r²SCAN gives Nb solute at the Σ3 (112)[1-10] STGB in fcc Cu (areal solute density 1/0.63 nm⁻²) (remark: only its sign was checked against measurements) a Rice-Wang strengthening energy per solute atom (positive = strengthening, negative = embrittling), solute left at its as-cleaved site of 0.42 eV and a segregation-induced change in ideal work of fracture per unit area, solute staying at its as-cleaved site of 0.11 J/m2. GGA-PBEsol predicts that Ti-site Zn at the (113) twin boundary in the C54 phase of TiSi2 (Γ = 1/0.72 atoms/nm², orthorhombic axes labelled so that a < b < c) (remark: not checked against measurements; the fracture surfaces are metastable) has a Rice-Wang strengthening energy per solute atom (positive = strengthening, negative = embrittling), solute in its most stable site on either fracture surface of -1.04 eV. RPBE predicts that bcc Mo Σ5 (210)[001] symmetrical tilt grain boundary with Sc impurity (areal solute density 1/0.89 nm⁻²) (remark: only its sign in r2SCAN was checked against measurements) has a Rice-Wang strengthening energy per solute atom (positive = strengthening, negative = embrittling), solute in its most stable site on either fracture surface of -1.02 eV.